Task: estimate the r²SCAN+rVV10 result for zinc monoarsenide in Pbca.
Answer: density ρ 6.08 g/cm³, energy relative to the most stable decomposition products 7 meV/atom and cohesive energy of the solid 2.56 eV atom⁻¹

Q: What does r²SCAN+rVV10 give for CdSr3Li in Cmcm?
A: The bulk modulus is 18 GPa.

Q: What does DFT (PBEsol) give for Ca4Sr8Ba in I4/m (wavelength: 633, thickness: 10)?
A: The minimum plasma energy over polarizations is 2.05 eV, the ratio of the second-largest to the largest principal plasma energy is 0.93, the reflectivity at 633 nm is 71 %, the plasmonic quality factor −ε1/ε2 at 633 nm is 1.41, the CIE 1976 lightness (L*) is 85 and the color coordinate a* is 0.00.

Task: estimate the r²SCAN, for the best-conducting or the mean polarisation result for CuHf in Cmcm (remark: above a zero of ε1 at 4.32 eV that is too damped to count).
Answer: lowest plasmon excitation energy (polarization-averaged or polarized along the best-conducting direction) 15.29 eV

Q: What does DFT (r2SCAN) give for niobium indium carbide MAX phase?
A: The unscreened plasma frequency ωp from the r²SCAN functional is 4.24 eV, the r2SCAN resistivity of a square wire of width 8 nm at 300 K is 32.8 μΩ·cm, the Ziman resistivity ρe-ph at T = 77 K (r²SCAN) is 2.84 μΩ·cm, the r2SCAN Drude scattering time τ at 300 K is 11.3 fs, the phonon-limited (1/ρ)(dρ/dT) at T = 300 K from r2SCAN is 0.402 % per K and the resistivity anisotropy ρ_max/ρ_min (r2SCAN) is 2.06.

Q: What does DFT (r2SCAN) give for TiO2 in P-3m1?
A: The density ρ is 3.64 g/cm³, the energy relative to the most stable decomposition products is 171 meV/atom and the cohesive energy of the solid is 6.61 eV atom⁻¹.
When TiO2 (phase not stated) is measured, the density is 4.25 g/cm³ (theoretical density). When TiO2 (tetragonal) is measured, the cohesive energy is 1905 kJ/mol, or 6.581 eV per atom (atomization energy at 0 K).

Q: What does DFT (r2SCAN) give for cesium dititanate in C2/m?
A: The average volume per atom is 18.0 Å3/atom.

Task: estimate the hybrid DFT (HSE06) result for Bi2Cd in I4122.
Answer: theoretical bandgap energy 0.00 eV